Simulation summary

Q: What does r2SCAN meta-GGA give for Ni on Si's site in TiSi2 (space group Cmcm) (the lowest of the inequivalent sites)?
A: The q$_{Bader}$(Ni) is -0.54 e, the atomic magnetic moment of nickel is 0 μB, the relaxation volume ΔV$_{rel}$ is -4.1 Å3, the shortest Ni-Si interatomic distance is 2.38 Å and the shortest Ni-Ti interatomic distance is 2.69 Å.

Q: What does r2SCAN on r2SCAN+rVV10 geometries give for a surface Ni atom (bonded to 4 Si, and to 2 C of the adsorbate; 0.1 Å above the adsorbate-free surface's top heavy atom) beside intact adsorbed Ru(EtCp)2 on bare NiSi(010), in the setting Pnma, whose b is the shortest axis (coverage 0.44 per nm²) (remark: the thin slab distorts; the surface is metastable, as it has a lower form; partly dissociated, with a bond stretched by over 18%)?
A: The ground-state q$_{Bader}$(Ni) is -0.37 e and the Ni Bader charge (core-hole state, incl. hole charge) is -0.01 e.

Q: What does r2SCAN meta-GGA give for the $\mathrm{Ni_{Mo}}$ defect in molybdenum silicide Mo$_{3}$Si (space group Pm$\bar{3}$n)?
A: The q$_{Bader}$(Ni) is -0.19 e, the atomic magnetic moment of nickel is 0 μB, the relaxation volume ΔV$_{rel}$ is -3.3 Å3, the shortest Ni-Mo interatomic distance is 2.43 Å and the shortest Ni-Si interatomic distance is 2.66 Å.

Task: estimate the r2SCAN meta-GGA result for vacancy-mediated migration of Ni in ruthenium silicide RuSi (space group Pm$\bar{3}$m) (occupying the Si lattice site, associated with a missing Si atom).
Answer: Bader atomic charge of nickel in the transition-state configuration 0.18 e, μ(Ni) at the transition state 0.95 μB, relaxation volume ΔV$_{rel}$ at the transition state 0.5 Å3 and shortest Ni–Ru separation in the transition-state geometry 2.31 Å

Task: estimate the r2SCAN meta-GGA result for Ni migration by the interstitial mechanism in VN (space group P-6m2).
Answer: nickel Bader net charge in the minimum-energy state -0.06 e, magnetic moment of the nickel atom in the minimum-energy configuration 0.13 μB, defect-induced volume change upon relaxation, lowest-energy state 14.7 Å3, closest Ni-N contact in the lowest-energy structure 1.76 Å and closest Ni-V contact in the lowest-energy structure 2.20 Å

Task: estimate the r2SCAN meta-GGA result for Ni2Si (space group Pnma) (Co2Si-type structure, axes b < a < c).
Answer: Bader charge of Ni (on the site beside 5 Si and 8 Ni, the lower of its 2 distinct values) -0.39 e, Bader charge of Ni (on the site beside 5 Si and 8 Ni, the higher of its 2 distinct values) -0.20 e and Bader atomic charge on Si, site with 10 Ni neighbours 0.59 e